Computed values

compound, space group, system, method, workfunction [eV]
Cu5Ag2(11-20) surface, R-3m, thickness t = 4.0 Å, DFT (PBEsol), 4.43